Calculated properties

formula; system; method; remark; result
amorphous InGaZnO4 surface at a coverage of 6.9 OH per nm²; "surface O atom (bonded to H and In, and to In of the adsorbate; 0.4 Å above the adsorbate-free surface's top heavy atom) beside intact adsorbed (3-dimethylaminopropyl)dimethylindium, coverage 0.86 per nm²"; r2SCAN ΔSCF on r2SCAN+rVV10 geometries; "its lab check passed, but had no case like this; one small patch, and a learned potential made the glass; the surface is metastable, as it has a lower form; partly dissociated, with a bond stretched by over 18%; a bond of the surface opens"; "O 1s BE (vs. E_vac of the adsorbate-free surface, one-point calibration to experiment) 536.17 eV; ΔE_B(O 1s) relative to the substrate line 1.62 eV; O 1s CLS in the initial-state approximation, relative to the substrate peak 0.55 eV; final-state contribution to the O 1s core-level shift relative to the substrate peak 1.07 eV"
second saddle point on the path by which water cleaves the Si–O bond of the SiO2 model compound SiF3-OSi(OH)3 in aqueous solution; "6 further explicit waters, in pure water, associative path; at this point: H transfer"; B3LYP-D4/C-PCM; -; "silicon–oxygen separation along the bond to the leaving group 1.639 Å; unsigned wavenumber of the imaginary mode 464 cm⁻¹"
w-AlN; pair made of substitutional Ga on the Al site and a N-site vacancy, net spin 1 μB at charge 0 and 0 μB at charge -1, in a metastable form at charge 0; DD-r2SCAN; "a lower electronic state was found; such values missed their lab check"; "vertical emission energy for radiative electron capture at charge state 0 0.72 eV; vertical photoionisation energy for electron release from charge state -1 2.37 eV; vertical luminescence energy for valence-band hole capture, initial defect charge -1 4.28 eV; optical ionization energy (vertical) for hole detrapping from charge 0 5.93 eV"
amorphous indium gallium zinc oxide with an atomic ratio of In:Ga:Zn = 3:1:1; "O atom (bonded to 3 In and 1 Zn; 3.39 Å from the defect) at interstitial H (charge -1; as H on metal; nearest metals Zn at 1.6 Å, In at 2.0 Å, In at 2.7 Å, Ga at 3.1 Å and In at 3.4 Å)"; r²SCAN; "not checked against measurements; a learned potential made the glass; usually not the lowest form at this charge; without the cell's charged background, about 0.2 eV higher per unit of positive charge; with the core hole its sign may differ"; "initial-state contribution to the O 1s binding energy shift from the average over O atoms in the defect-free film 0.64 eV; initial-state oxygen 1s core-electron binding energy minus that of the same atom without the defect 0.11 eV"